compound & symmetry & functional & reflectance dip wavelength [nm] & reflectance R(λ$_{dip}$) [%] \\
\hline
orthorhombic In$_3$AgSc$_2$ & Pmm2 & r²SCAN & 470 & 45 \\
ScRhPtIn & I-4m2 & r²SCAN & 410 & 41 \\
tetragonal Ga$_3$AgLa & I$\bar{4}$m2 & r²SCAN & 740 & 54 \\
trigonal Cu$_2$LaBaSi$_2$ & P$\bar{3}$m1 & r²SCAN & 500 & 26 \\